[r²SCAN+rVV10] Si(001)-(2×1):H, neutral In atom on Si's site, computational cell spanning 2.36 nm^2: mean length of the In atom's bonds to the host (in the sixth atomic layer) = 2.54 Å, mean length of the In atom's bonds to the host (in the ninth atomic layer) = 2.53 Å, mean length of the In atom's bonds to the host (in the top atomic layer, without that site's H) = 2.55 Å